First-principles data

With DFT (LDA), we obtain for FeIr2Rh2 (Cm, monoclinic) (remark: not the ground state; doubtful: it includes the strain energy of another functional's geometry) an energy of mixing from FeIr4 and FeRh4 in the I4/m structure of -17.83 meV/atom.